Computed values

Compound; Space group; Case; Method; Result
BaTaO₃ (barium tantalum oxide); Pm3̄m, no. 221; in the BaScO₃ lattice; DFT (PBEsol); "electron-phonon mass enhancement parameter λ 0.239; electron mean free path (EMFP) at 300 K 13.69 nm"
TlAlPAs; P4̄m2, no. 115; -; DFT (PBEsol); "isotropic shear modulus μ (Hill approximation) 31.17 GPa; Young's modulus (Voigt–Reuss–Hill average) 80.36 GPa; c11 114.5 GPa; c12 29.80 GPa; c13 49.09 GPa"